Computed values

crystal; system; method; shortest Nb-Cl distance (center to ligand) [Å]; longest Nb-Cl distance (center to ligand) [Å]; Nb-O distance [Å]; smallest Cl-Nb-Cl angle [degrees]; largest Cl-Nb-Cl angle [degrees]; smallest Cl-Nb-O angle [degrees]
gaseous NbCl5(thf)⁻; doublet, anion of: pentachloro(tetrahydrofuran)niobium; ωB97X-D3(BJ); 2.342; 2.410; 2.232; 89; 173; 83